HSE06 on r2SCAN geometries run on amorphous InGaZnO4 quenched at 270 K/ps, Zn atom (bonded to 4 O; 3.76 Å from the defect) at interstitial H (charge -1; as H on metal; nearest metals Zn at 1.6 Å, In at 2.1 Å, Ga at 2.3 Å, Ga at 2.9 Å and Ga at 3.0 Å) (remark: such values missed their lab check; a learned potential made the glass; usually not the lowest form at this charge) finished: C_Q (e²qQ/h) of ⁶⁷Zn = 15.9 MHz